monoclinic PbCdOCl<sub>2</sub> (001) (P2<sub>1</sub>/c) (t<sub>film</sub> = 8.9 Å) was studied in DFT (LDA), where its IP equals 6.8 eV.
Within DFT-r2SCAN, trigonal strontium zinc fluoride SrZn<sub>2</sub>F<sub>6</sub> (11-20) (P-31m) (t<sub>film</sub> = 10.6 Å) is found to have an IP of 7.9 eV.
orthorhombic zinc vanadium oxide ZnV<sub>2</sub>O<sub>6</sub> (110) (Amm2) (t<sub>film</sub> = 3.7 Å) was studied in DFT-HSE06, where its IP equals 8.7 eV.
Within optB88-vdW, a thin (100)-oriented layer of potassium gold bromide KAuBr<sub>3</sub> (≈11-Å-thick layer, indices in the ordered crystal's lattice basis) is found to have an IP of 5.5 eV.
Within DFT-HSE06, tetragonal lanthanum yttrium tin oxide La<sub>2</sub>Y<sub>4</sub>Sn<sub>3</sub>O<sub>2</sub> (101) (I4/mmm) (t<sub>film</sub> = 9.1 Å) is found to have an IP of 2.6 eV.
Within HSE06+D3(BJ), a two-dimensional (2D) nanosheet of rhombohedral radium gallium bromide RaGa<sub>2</sub>Br<sub>6</sub> (R3) (2 monolayers) (remark: doubtful) is found to have an IP of 7.4 eV.
monoclinic lanthanum cobalt nitride LaCoN<sub>3</sub> (010) (C2/m) (t<sub>film</sub> = 4.0 Å) was studied in r²SCAN+rVV10, where its IP equals 3.1 eV.
monoclinic copper manganese bismuth selenide CuMnBiSe<sub>3</sub> (010) (P2<sub>1</sub>/m) (t<sub>film</sub> = 7.9 Å) was studied in DFT-HSE06 (remark: not the ground state), where its IP equals 5.7 eV.